Simulation summary

Cs2AgBiBr6 in Fm-3m by r²SCAN+rVV10 → energy of formation -1.3 eV/atom
Mg₂Hg₂Al in P3, nonmagnetic calculation by DFT (r2SCAN) → energy of formation -0.1 eV/atom
Hf₃AsSe₃ in P6₃/m by DFT (r2SCAN) → energy of formation -1.3 eV/atom
CaPtSi in I4₁md by DFT (PBEsol) → energy of formation -1.0 eV/atom
Li₂Zr(CN₂)₃ in R3̄c by r²SCAN+rVV10 → energy of formation -0.7 eV/atom
Th₂IrSi₃ in Imm2 by DFT (r2SCAN) → energy of formation -1.0 eV/atom
ScIn₃O₆ in R3 by hybrid DFT (HSE06) → energy of formation -2.1 eV/atom
LiMgOsH6 in P-4m2 by DFT (r2SCAN) → energy of formation -0.2 eV/atom